DFT results

Calculations on the (20-21) surface of Mn2B5 (P63/mmc) (no spin) with GGA-PBEsol yield a surface formation energy of 3.5 J/m^2.

With r2SCAN+U, we obtain for U2BaO6 (Pbcn, #60) a theoretical band-gap energy of 2.0 eV.